harmonic transition-state theory on RPBE//rev-vdW-DF2 predicts that the reaction Ru(dmbd)(CO)* → Ru(dmbd)* + CO* on Ru(0001) (dmbd: 2,3-dimethylbutadiene) has a log10 of the forward rate constant in s⁻¹ at 200 °C of 13.0, a log10 of the forward rate constant in s⁻¹ at 300 °C of 13.1, a log10 of the forward rate constant in s⁻¹ at 400 °C of 13.1 and a log10 of the reverse rate constant in s⁻¹ at 300 °C, per site at unit coverages of 6.1.